Simulation summary

ScF3(100) at its fivefold site, reaction Sc* + 3 F* + 2 Hdmae(g) → Sc vacancy + ScF(dmae)2(g) + 2 HF(g) (dmae = 2-dimethylaminoethoxide) at a top Sc atom (originally bonded to 5 F), 1.62 nm² cell by RPBE//r²SCAN+rVV10 (remark: r2SCAN+rVV10 missed its lab check on which materials etch; includes a rearrangement of the surface; the vacancy's form may be peculiar to r2SCAN+rVV10) => overall energy of reaction per atom etched 4.80 eV
(110)-oriented ZnF₂ surface, reaction Zn* + 2 F* + DME(g) → Zn vacancy + ZnF2(DME)(g) (DME = 1,2-dimethoxyethane) at a top Zn atom (originally bonded to 5 F), lateral cell area of 1.65 nm² by r²SCAN+rVV10 (remark: not checked against measurements) => overall energy of reaction per atom etched 2.81 eV
(-111)-oriented HfF₄ surface, reaction Hf* + 4 F* + 3 C2H6(g) → Hf vacancy + HfF(C2H5)3(g) + 3 HF(g) at a top Hf atom (originally bonded to 6 F), lateral cell area of 1.78 nm² by rev-vdW-DF2//r²SCAN+rVV10 (remark: r2SCAN+rVV10 missed its lab check on which materials etch) => overall energy of reaction per atom etched 9.63 eV
a-HfOF₂, reaction Hf* + 4 F* + 3 H2(g) → Hf vacancy + HfH3F(g) + 3 HF(g) at a top Hf atom (originally bonded to 6 F), lateral cell area of 1.39 nm² by rev-vdW-DF2//r²SCAN+rVV10 (remark: r2SCAN+rVV10 missed its lab check on which materials etch; one site of one small amorphous model) => overall energy of reaction per atom etched 9.08 eV
fluorinated (111)-oriented slab of bixbyite Y₂O₃ with 3.1 × 10¹⁴ fluorine atoms per cm², reaction Y* + 3 F* + 3 SiH4(g) → Y vacancy + YH3(g) + 3 SiH3F(g) at a top Y atom (originally bonded to 3 O and 3 F), lateral cell area of 1.94 nm² by rev-vdW-DF2//r²SCAN+rVV10 (remark: r2SCAN+rVV10 missed its lab check on which materials etch) => overall energy of reaction per atom etched 11.96 eV
GaF3(01-12) at its sixfold site, reaction Ga* + 3 F* + Zn(C2H5)2(g) → Ga vacancy + GaF2(C2H5)(g) + ZnF(C2H5)(g) at a top Ga atom (originally bonded to 6 F), 2.01 nm² cell by rev-vdW-DF2//r²SCAN+rVV10 (remark: r2SCAN+rVV10 missed its lab check on which materials etch) => overall energy of reaction per atom etched 2.85 eV
(10-10)-oriented LaCl₃ surface, reaction La* + 3 Cl* + 3 Hdmae(g) → La vacancy + La(dmae)3(g) + 3 HCl(g) (dmae = 2-dimethylaminoethoxide) at a top La atom (originally bonded to 8 Cl), lateral cell area of 1.96 nm² by ωB97M-V//r²SCAN+rVV10 (remark: r2SCAN+rVV10 missed its lab check on which materials etch) => overall energy of reaction per atom etched 5.78 eV
amorphous SiO₂ at a free-OH density of 1.4 nm⁻², reaction Si* + 4 CH3COOH(g) → Si vacancy holding 4 H + Si(CH3COO)4(g) at a top Si atom (originally bonded to 4 O), lateral cell area of 1.45 nm² by ωB97M-V//r²SCAN+rVV10 (remark: r2SCAN+rVV10 missed its lab check on which materials etch; a state may be metastable; another Si also takes a fifth neighbour, which the equation doesn't show; one patch of a glass that a learned potential made; the site is in a strained three-membered ring; the surface is metastable, as it has a lower form) => overall energy of reaction per atom etched -1.74 eV